Calculated properties

Compound, Case, Method, Remark, Result
"Ru (0001), bare", "reaction C4H11OSi* → CH2* + C3H9OSi* at a full inhibitor layer of methoxytrimethylsilane (bound by SiMe3(OMe) → SiC4H11O* + ½ H2; 2.5 per nm²), 1.57 nm² cell", transition-state theory on r²SCAN+rVV10, this method missed its lab check on layers' densities and losses; an unconfirmed saddle; some of the layer's molecules broke further as it was packed; with estimated vibrations, "kB T² d ln k_fwd/dT at 250 °C 0.23 eV; decadic logarithm of the prefactor k0 (in s⁻¹) for the forward step at 250 °C 13.5; log10 of the first-order rate constant of the forward reaction in s⁻¹ at 250 °C 11.3; base-10 logarithm of the per-site forward rate in s⁻¹ at 250 °C, assuming no reverse reaction 11.3"
bare W(110), "pentakis(dimethylamido)tantalum adsorbed on a full inhibitor layer of aniline (bound by aniline → C6H6N* + ½ H2; 2.7 per nm²), less one molecule per cell,, 1.48 nm² cell, gas at 10 Pa", transition-state theory on rev-vdW-DF2//r²SCAN+rVV10, not checked against measurements; with estimated vibrations, "log10 θ_mol,eq (fractional, non-reactive) at 250 °C -7.6"
amorphous SiO2 with 4.1 OH/nm², "reaction [C6H5O]* + Ru(EtCp)2 → EtCp* + [C6H5O]Ru(EtCp) (Ru(EtCp)2 = bis(ethylcyclopentadienyl)ruthenium) at a full inhibitor layer of phenol (bound by phenol + OH* → C6H5O* + H2O; 4.1 per nm²), 1.45 nm² cell, gas at 10 Pa", transition-state theory on r²SCAN+rVV10, "not checked against measurements; from a constrained structure, not a true saddle; one patch of a glass that a learned potential made; the final products' energy is unknown; the slab has a lower form; with estimated vibrations", "log10 of the net turnover frequency in s⁻¹ at 150 °C, neglecting competing reactions -61.4; log10 of the net turnover frequency in s⁻¹ at 250 °C, neglecting competing reactions -50.3; log10 of the net turnover frequency in s⁻¹ at 350 °C, neglecting competing reactions -42.7"
"Ir (111), bare", "reaction C4H9S* → C4H9* + S* at a full inhibitor layer of butanethiol (bound by BuSH → C4H9S* + ½ H2; 5.7 per nm²), 1.59 nm² cell", transition-state theory on r²SCAN+rVV10, this method missed its lab check on layers' densities and losses; with estimated vibrations, "kB T² d ln k_fwd/dT at 250 °C 0.64 eV; decadic logarithm of the prefactor k0 (in s⁻¹) for the forward step at 250 °C 13.2; log10 of the first-order rate constant of the forward reaction in s⁻¹ at 250 °C 7.0; base-10 logarithm of the per-site forward rate in s⁻¹ at 250 °C, assuming no reverse reaction 7.0"